Calculated properties

r2SCAN run on La2ScPt4Ga3 (P-4m2) finished: ħω_p = 3.36 eV, rms Fermi velocity ⟨v_F²⟩^(1/2) = 3.64 ×10⁵ m/s, electrical resistivity times electron MFP = 17.4 ×10⁻¹⁶ Ω m², ħω_p,min = 2.15 eV, Drude plasma energy (maximum over directions) = 3.83 eV, ρλ along the most favorable axis = 13.2 ×10⁻¹⁶ Ω m²
r2SCAN run on SnInMg (P2/m, No. 10) finished: ħω_p = 8.15 eV, rms Fermi velocity ⟨v_F²⟩^(1/2) = 12.6 ×10⁵ m/s, electrical resistivity times electron MFP = 9.79 ×10⁻¹⁶ Ω m², ħω_p,min = 7.45 eV, Drude plasma energy (maximum over directions) = 8.55 eV, ρλ along the most favorable axis = 8.93 ×10⁻¹⁶ Ω m²
r2SCAN run on YVSb3 (Pbcm) finished: ħω_p = 3.35 eV, rms Fermi velocity ⟨v_F²⟩^(1/2) = 5.58 ×10⁵ m/s, electrical resistivity times electron MFP = 31.0 ×10⁻¹⁶ Ω m², ħω_p,min = 1.04 eV, Drude plasma energy (maximum over directions) = 4.26 eV, ρλ along the most favorable axis = 20.1 ×10⁻¹⁶ Ω m²
r2SCAN run on Ni7Pt2Cu (P-1) finished: ħω_p = 4.75 eV, rms Fermi velocity ⟨v_F²⟩^(1/2) = 3.58 ×10⁵ m/s, electrical resistivity times electron MFP = 10.8 ×10⁻¹⁶ Ω m², ħω_p,min = 4.56 eV, Drude plasma energy (maximum over directions) = 5.04 eV, ρλ along the most favorable axis = 10.3 ×10⁻¹⁶ Ω m²
r2SCAN run on Sn2Ba3Ge4 (C2/m, No. 12) finished: ħω_p = 1.11 eV, rms Fermi velocity ⟨v_F²⟩^(1/2) = 4.72 ×10⁵ m/s, electrical resistivity times electron MFP = 207 ×10⁻¹⁶ Ω m², ħω_p,min = 0.67 eV, Drude plasma energy (maximum over directions) = 1.46 eV, ρλ along the most favorable axis = 131 ×10⁻¹⁶ Ω m²
r2SCAN run on Rh3Hf (Pm-3m, No. 221) finished: ħω_p = 6.05 eV, rms Fermi velocity ⟨v_F²⟩^(1/2) = 5.13 ×10⁵ m/s, electrical resistivity times electron MFP = 7.43 ×10⁻¹⁶ Ω m²
r2SCAN run on Al2Zn2Ni3 (R-3m, No. 166) finished: ħω_p = 5.79 eV, rms Fermi velocity ⟨v_F²⟩^(1/2) = 7.58 ×10⁵ m/s, electrical resistivity times electron MFP = 11.4 ×10⁻¹⁶ Ω m², ħω_p,min = 5.19 eV, Drude plasma energy (maximum over directions) = 6.07 eV, ρλ along the most favorable axis = 10.2 ×10⁻¹⁶ Ω m²
r2SCAN run on Ni12Sr2Ge7 (P-6, No. 174) finished: ħω_p = 2.47 eV, rms Fermi velocity ⟨v_F²⟩^(1/2) = 2.21 ×10⁵ m/s, electrical resistivity times electron MFP = 19.6 ×10⁻¹⁶ Ω m², ħω_p,min = 1.64 eV, Drude plasma energy (maximum over directions) = 3.59 eV, ρλ along the most favorable axis = 10.3 ×10⁻¹⁶ Ω m²
r2SCAN run on Al2GaAg3 (Pmmn, No. 59) finished: ħω_p = 5.80 eV, rms Fermi velocity ⟨v_F²⟩^(1/2) = 9.51 ×10⁵ m/s, electrical resistivity times electron MFP = 14.7 ×10⁻¹⁶ Ω m², ħω_p,min = 5.25 eV, Drude plasma energy (maximum over directions) = 6.32 eV, ρλ along the most favorable axis = 13.1 ×10⁻¹⁶ Ω m²
r2SCAN run on Cu4Ba3Si4 (C2/m, No. 12) finished: ħω_p = 2.84 eV, rms Fermi velocity ⟨v_F²⟩^(1/2) = 3.51 ×10⁵ m/s, electrical resistivity times electron MFP = 22.5 ×10⁻¹⁶ Ω m², ħω_p,min = 2.53 eV, Drude plasma energy (maximum over directions) = 3.37 eV, ρλ along the most favorable axis = 16.2 ×10⁻¹⁶ Ω m²
r²SCAN+rVV10 run on La8Sb5As (I-4, No. 82) finished: ħω_p = 1.94 eV, rms Fermi velocity ⟨v_F²⟩^(1/2) = 2.00 ×10⁵ m/s, electrical resistivity times electron MFP = 27.6 ×10⁻¹⁶ Ω m², ħω_p,min = 1.71 eV, Drude plasma energy (maximum over directions) = 2.05 eV, ρλ along the most favorable axis = 25.2 ×10⁻¹⁶ Ω m²
r2SCAN run on SnAu2Ag5 (Pbam, No. 55) finished: ħω_p = 6.33 eV, rms Fermi velocity ⟨v_F²⟩^(1/2) = 10.1 ×10⁵ m/s, electrical resistivity times electron MFP = 13.1 ×10⁻¹⁶ Ω m², ħω_p,min = 6.08 eV, Drude plasma energy (maximum over directions) = 6.79 eV, ρλ along the most favorable axis = 11.7 ×10⁻¹⁶ Ω m²